Calculations on EuNi$_{4}$Sb$_{2}$ (space group #166) with HISS yield a volume per atom of 17.6 Å³ per atom.